DFT results

r²SCAN run on CaThB4C2 (R-3m, No. 166), (10-17)-oriented surface finished: specific surface energy = 1.41 J/m2
learned potential, on a structure that it relaxed and DFT didn't run on Fe3Te4 (C2/c, No. 15), (110)-oriented surface, slab: large finished: hydrogen adsorption energy predicted by a machine-learning interatomic potential on a structure optimised by the potential rather than by DFT = 0.34 eV
r²SCAN+rVV10 run on Zn4GeTe5 (Imm2, No. 44), (010)-oriented surface finished: specific surface energy = 0.16 J/m2
r²SCAN run on La3SbSe3 (R3c, No. 161) finished: shear modulus = 32 GPa, tensile modulus = 82 GPa
r²SCAN+rVV10 run on Hf2CuPb (P4/nmm, No. 129) finished: E_f = -0.03 eV/atom
r²SCAN run on ThCo2C2 (I4/mmm) finished: net spin moment = 0.00 Bohr magnetons per atom
the study of adsorption in HSE06 (starting from r²SCAN's structures) run on Li2Ni3O2F4 (C2/m), (001) surface, slab: large finished: E_ads of CO (HSE06) = -0.45 eV
r²SCAN run on Zr2Ge2SbTe (Pmma, No. 51) finished: net spin moment = 0.00 Bohr magnetons per atom
HSEsol run on Li6TlPb8Cl24 (C2, No. 5) finished: E_f = -1.38 eV/atom
r²SCAN run on ZrIr2Pt (P4/mmm, No. 123), (111)-oriented surface finished: workfunction = 4.89 eV
r²SCAN run on Pt3AlGeSi (P21/c, No. 14) finished: E_f = -0.76 eV/atom
r²SCAN+U run on PtTi4O10 (I41/a, No. 88), (121)-oriented surface, on: cation finished: cation-site H2O adsorption energy = -1.46 eV, cation-site NH3 adsorption energy = -2.30 eV, H2O adsorption energy minus NH3 adsorption energy on a metal/metalloid cation = 0.85 eV